{"formula": "C₁₆H₄₀CuN₁₄", "sg": "No. 87", "xc": "r2SCAN+rVV10", "on-site magnetic moment m_Cu [μ_B]": 0.52}
{"formula": "CeCs₂Pm₂Se₆", "sg": "No. 12", "xc": "r2SCAN+rVV10", "m*_DOS (electrons) [m0]": 32, "effective density of states for electrons at room temperature [cm^-3]": 4.4e+21, "spacing of the two lowest CBs [eV]": 0.16, "hole mass [m0]": 1.6, "DOS effective mass m*_DOS (holes) [m0]": 4.5, "effective valence band density of states (300 K) [cm^-3]": 2.4e+20}
{"formula": "AlBaPdSr", "sg": "No. 160", "xc": "r2SCAN+rVV10", "product of resistivity and electron mean free path along the least favourable axis [×10⁻¹⁶ Ω m²]": 46.9, "transport spin polarization Pt [%]": -35}
{"formula": "C₇H₇LaN₂O₈", "sg": "No. 2", "xc": "r2SCAN+rVV10", "DOS effective mass m*_DOS (holes) [m0]": 14, "effective valence band density of states (300 K) [cm^-3]": 1.3e+21, "energy offset between the first and second valence bands [eV]": 0.02}
{"formula": "AsBi₂Se", "sg": "No. 166", "xc": "r2SCAN+rVV10", "Bi 6s orbital occupancy per atom": 1.9, "occupied Bi 6s band center relative to the Fermi level [eV]": -11.20, "Bi 6p orbital occupancy per atom": 2.6, "As 4s orbital occupancy per atom": 1.8, "occupied As 4s band center relative to the Fermi level [eV]": -11.02, "As 4p orbital occupancy per atom": 3.6}
{"formula": "Mg₃Pd₂Sr₄", "sg": "No. 12", "xc": "r²SCAN", "Sr 4d projected DOS at the Fermi level (states/eV per Sr atom)": 0.84, "Pd 4d projected DOS at the Fermi level (states/eV per Pd atom)": 0.11}
{"formula": "CoH₆La", "sg": "No. 166", "xc": "r²SCAN", "average electron effective mass [m0]": 0.76}
{"formula": "Cs₇F₁₉Mg₆", "sg": "No. 12", "xc": "r²SCAN", "average volume per atom [Å^3/atom]": 17.1}
{"formula": "NbFeRh6", "sg": "P4/mmm", "xc": "r²SCAN", "mean Bader atomic volume of niobium [Å^3]": 11.7, "mean Bader atomic volume of iron [Å^3]": 10.1, "mean Bader atomic volume of rhodium [Å^3]": 15.0}
{"formula": "H₁₂Ir₂Mg₃", "sg": "No. 8", "xc": "r²SCAN", "minimum Ir–H interatomic distance [Å]": 1.64, "minimum Mg–H interatomic distance [Å]": 2.06}
{"formula": "Pd2Si", "sg": "P4/nmm", "xc": "r²SCAN", "bandwidth of hyperbolic dispersion [eV]": 0.00, "average imaginary part of the interband relative permittivity (800–2500 nm)": 32}
{"formula": "CoMnMo", "sg": "No. 74", "xc": "r²SCAN", "interband part of Im ε(ω) at a photon energy of 0.5 eV": 78, "interband part of Im ε(ω) at a photon energy of 0.75 eV": 61, "interband part of Im ε(ω) at a photon energy of 1 eV": 57, "interband part of Im ε(ω) at a photon energy of 1.25 eV": 53, "interband part of Im ε(ω) at a photon energy of 1.5 eV": 47, "interband part of Im ε(ω) at a photon energy of 2 eV": 33}
{"formula": "CrF₈In₂", "sg": "No. 12", "xc": "HSE06", "highest Cr on-site moment magnitude within atom-centered spheres [μ_B]": 3.11}
{"formula": "MgPd2Sn", "sg": "P4/mmm", "xc": "r²SCAN", "size of the Pd NMR quadrupolar coupling CQ [MHz]": 47.1, "highest ν_NQR(Pd) [MHz]": 13.7, "Vzz(Sn) [×10²¹ V/m²]": 8.24, "asymmetry parameter η of the Sn EFG tensor": 0.00}
{"formula": "C₃Hf₂S₃Zr₄", "sg": "No. 15", "xc": "r²SCAN", "total DOS at the Fermi energy calculated with SOC [per eV per atom]": 0.16, "cohesive energy with SOC [eV/atom]": 7.03}
{"formula": "B₃CrMo", "sg": "No. 63", "xc": "r²SCAN", "average volume per atom [Å^3/atom]": 8.7}